Q: What does PBEsol give for Si: silicon with 1 As and 2 C added, and 2 Si removed, structure 12ee4a?
A: The relative energy (starting structure = 0) is 0.13 eV.